{"compound": "TiSnSe4", "space_group": "P-3m1", "system": "Bi-on-Se substitution (Bi_{Se}) (next to 3 Sn), 6.25% Bi", "method": "PBE+D3(BJ)", "density of states within about 0.4 eV of the Fermi energy [states/eV per atom]": 0.361}
{"compound": "ordered Al0.75Ga0.25N", "system": "nanosheet", "method": "DFT (PBEsol)", "remark": "doubtful: the cell and its end members may not have kept one structure", "ΔE_mix vs. isostructural 2D AlN and 2D GaN [meV atom⁻¹]": 2.848}